Computed values

(001) tetragonal AuHf surface (No. 129), 6.3 Å thick by GGA-PBEsol -> E_vac − EF 4.3 eV
AlB3N3As (Pm), O substituting for N (site 3 of 3), 1 in 12 by r²SCAN -> density of states within about 0.4 eV of the Fermi energy 0.185 states/eV per atom
monoclinic ScAg8Zn2 (No. 12) by PET-OMAD-S (machine-learned potential) -> volume 16 Å^3/atom
tetragonal Zr3Sb4 (No. 139), silicon substitutional on antimony (next to 4 Sb and 6 Zr), 12.5% Si doping by HSE -> density of states within about 0.4 eV of the Fermi energy 0.386 states/eV per atom
NaLi2LaP2 (P-3m1), (11-20) surface, 10.7 Å film by optB88-vdW -> ionisation energy 3.8 eV
(10-10) rhombohedral Sc4CoPd2Zn surface (No. 166), 6.6 Å thick by mBEEF (remark: doubtful: it includes the strain energy of another functional's geometry) -> γ_surf 1.5 J/m2
PtAg5 (P-6m2), Au substituting for Ag (site 2 of 3), 1 in 20 by HSE (remark: doubtful) -> density of states within about 0.4 eV of the Fermi energy 0.293 states/eV per atom
Rb3HCl2, (11-20) thin film, roughly 9 Å in thickness, a {110} face of the cubic parent, outermost rubidium substituted with cesium by HSEsol -> electron affinity 0.7 eV
Sr3Ca4 (I4/mmm), (001) surface, 15.1 Å film by r²SCAN -> density of states within about 0.2 eV of the Fermi energy 1.553 states/eV per atom
ZrBrCl (R3m) by DFT-LDA -> directionally averaged hole effective mass (harmonic mean) 0.642 m_0
(010) orthorhombic Ru2CuAl3 surface (No. 65), 6.2 Å thick by vdW-DF-cx -> density of states within about 0.2 eV of the Fermi energy 0.444 states/eV per atom
hexagonal Hf4C2AsS (No. 187) by r²SCAN -> density of states within about 0.4 eV of the Fermi energy 0.326 states/eV per atom